Simulation summary

Calculations on YSi₂NbO₈ (space group #82) (+0.75% (100) biaxial strain) with PBE yield a theoretical minimum direct energy gap of 2.706 eV.